Calculated properties

formula & symmetry & case & method & remark & ΔE_sub [eV] \\
\hline
NbRu2RhAl2 & P4mm, No. 99 & nickel-on-ruthenium substitution (8-fold site), on 1 of 8 sublattice sites & PBEsol & - & 0.00 \\
Mn3Si & P4/mmm, No. 123 & bismuth-on-silicon substitution, on 1 of 8 sublattice sites & PBEsol & doubtful & 4.49 \\
Mo4S2Se3Te3 & P1, No. 1 & chlorine-on-tellurium substitution (site 3 of 3), on 1 of 6 sublattice sites & MS-B86bl & doubtful: it includes the strain energy of another functional's geometry & 0.64 \\
TiSi2-type RuAl2 & - & copper-on-ruthenium substitution, on 1 of 8 sublattice sites & r²SCAN & - & 3.00 \\
La3MnAlS7 & P6_3, No. 173 & yttrium-on-lanthanum substitution, on 1 of 6 sublattice sites & HSE06 & not the ground state & 0.50 \\
CdInAsS & R3m, No. 160 & zinc-on-cadmium substitution, on 1 of 7 sublattice sites & r2SCAN+rVV10 & - & -0.07 \\
MgCo6P4 & P-6m2, No. 187 & tellurium-on-phosphorus substitution (9-fold site), on 1 of 12 sublattice sites & r2SCAN-L & doubtful: it includes the strain energy of another functional's geometry & 3.38 \\
Fe2AlGe & Pm-3m, No. 221 & lead-on-germanium substitution (site 1 of 2), on 1 of 8 sublattice sites & PBEsol & - & 3.49 \\